Simulation summary

ScFe2Si2 (space group I4/mmm) / DFT (r2SCAN) / states at Fermi level: 0.35 per eV per atom
MnNiSn (space group F-43m) / r²SCAN+rVV10 / states at Fermi level: 0.59 per eV per atom
Pd3Ge (space group I4/mcm) / DFT (r2SCAN) / states at Fermi level: 0.146 per eV per atom
Sr3Ca3Cd2 (space group P4/mmm) / DFT (r2SCAN) / states at Fermi level: 0.95 per eV per atom
NiCoFeO4 (space group Imma) / r²SCAN+U / states at Fermi level: 0.01 per eV per atom
MnCu2Zn (space group Fm-3m) / DFT (r2SCAN) / states at Fermi level: 0.40 per eV per atom
Ni3SiAs5 (space group Pmn21) / DFT (r2SCAN) / states at Fermi level: 0.302 per eV per atom
Na11Pt2Au7 (space group Cm) / DFT (r2SCAN) / states at Fermi level: 0.25 per eV per atom